| Crystal | Symmetry | Theory | Remark | Formation energy [eV per atom] |
|---|---|---|---|---|
| Cd5Zn3S8 | Cm, monoclinic | LAK | doubtful: it includes the strain energy of another functional's geometry | -0.99 |
| BaTiSi3O9 | P-6c2, hexagonal | PBE | - | -2.95 |
| ZnSiN2 | R3m, rhombohedral | PET-MAD-S 1.6 (machine-learned potential) | - | -0.69 |
| Fe3NiAs4 | Pm | rSCAN | doubtful: it includes the strain energy of another functional's geometry | -0.10 |